Simulation summary

DFT-PBEsol gives ZrSiC2 in P3m1, no. 156 (under 3 GPa) a lattice parameter along the a axis of 3.277 Å, a c lattice constant of 38.90 Å, a ρ of 4.605 g/cm3, a mean NN distance of 1.974 Å, a minimum first-shell coordination distance d_min of Si of 1.840 Å and a longest Si–X distance (X = first-shell neighbor) of 1.979 Å. PBE+D3(BJ) gives VMoSe3S in P3m1, no. 156 (under 2 GPa) a lattice parameter along the a axis of 3.223 Å, a c lattice constant of 12.09 Å, a ρ of 6.350 g/cm3, a mean NN distance of 2.449 Å, a minimum first-shell coordination distance d_min of V of 2.455 Å and a longest V–X distance (X = first-shell neighbor) of 2.458 Å. rev-vdW-DF2 predicts that molybdenum trioxide in Cmcm, no. 63 (-1.2% [001] uniaxial strain) has a lattice parameter along the a axis of 3.772 Å, a cell length b of 14.59 Å, a c lattice constant of 3.703 Å, a ρ of 4.693 g/cm3, a mean NN distance of 1.799 Å and a minimum first-shell coordination distance d_min of Mo of 1.679 Å. Measurements on unstrained MoO3 (rhombic, Pnma) find a density of 4.7 g/cm³. PBE+U predicts that Li4Mn3O8 in R-3m, no. 166 has a lattice parameter along the a axis of 5.739 Å and a c lattice constant of 15.19 Å. DFT-PBEsol gives TaNbC2 in P4/mmm, no. 123 ((110)-plane biaxial strain: +0.75%) a lattice parameter along the a axis of 3.150 Å, a c lattice constant of 4.475 Å, a ρ of 11.14 g/cm3, a mean NN distance of 2.216 Å, a minimum first-shell coordination distance d_min of C of 2.216 Å and a longest C–X distance (X = first-shell neighbor) of 2.238 Å. DFT-r2SCAN gives Sc3Y2Al3N8 in Cm, no. 8 a lattice parameter along the a axis of 9.935 Å, a cell length b of 4.529 Å, a c lattice constant of 9.354 Å, a ρ of 4.578 g/cm3, a mean NN distance of 2.066 Å and an interaxial angle β in the conventional cell of 119.4 °. DFT (LDA) predicts that Ge2Si4C in Cm, no. 8 has a lattice parameter along the a axis of 12.13 Å, a cell length b of 3.631 Å, a c lattice constant of 10.91 Å, a ρ of 3.743 g/cm3, a mean NN distance of 2.110 Å and an interaxial angle β in the conventional cell of 95.45 °. r²SCAN+D3(BJ) gives AuGaSSe in Cm, no. 8 a lattice parameter along the a axis of 10.17 Å, a cell length b of 4.344 Å, a c lattice constant of 4.057 Å, a ρ of 7.027 g/cm3, a mean NN distance of 2.383 Å and an interaxial angle β in the conventional cell of 94.73 °. DFT-PBEsol gives NaAsSeTe in P3m1, no. 156 a lattice parameter along the a axis of 4.613 Å, a c lattice constant of 7.164 Å, a ρ of 3.830 g/cm3 and a mean NN distance of 2.651 Å. DFT-PBE gives Nb2V2MnC3 in P6_3/mmc, no. 194 a lattice parameter along the a axis of 3.055 Å and a c lattice constant of 23.68 Å. DFT-PBEsol predicts that K5AgSe3 in P-62m, no. 189 has a lattice parameter along the a axis of 8.796 Å, a c lattice constant of 4.767 Å, a ρ of 2.809 g/cm3 and a mean NN distance of 2.953 Å. DFT-PBEsol gives Si2CGe in Cm, no. 8 a lattice parameter along the a axis of 12.60 Å, a cell length b of 3.450 Å, a c lattice constant of 6.121 Å, a ρ of 3.885 g/cm3, a mean NN distance of 2.039 Å and an interaxial angle β in the conventional cell of 115.2 °. PBE+U predicts that NaLiCo2O3 in P212121 has a lattice parameter along the a axis of 6.114 Å, a cell length b of 6.145 Å and a c lattice constant of 8.770 Å. DFT-PBE predicts that hexagonal close-packed rhodium has a lattice parameter along the a axis of 2.724 Å, a c lattice constant of 4.385 Å, a ρ of 12.13 g/cm3, a mean NN distance of 2.698 Å, a minimum first-shell coordination distance d_min of Rh of 2.698 Å and a longest Rh–X distance (X = first-shell neighbor) of 2.724 Å. As measured, Rh (cubic, Fm-3m) has a density of 12.4 g/cm³. PBE+U predicts that GdCo9Ge2 in I4_1/amd, no. 141 has a lattice parameter along the a axis of 9.787 Å and a c lattice constant of 6.403 Å. DFT-PBEsol gives Tl2TaNbO6 in P4/mmm (+3% uniaxial strain along [110]) a lattice parameter along the a axis of 4.072 Å, a c lattice constant of 8.033 Å, a ρ of 9.716 g/cm3, a mean NN distance of 2.181 Å, a minimum first-shell coordination distance d_min of O of 2.006 Å and a longest O–X distance (X = first-shell neighbor) of 2.036 Å.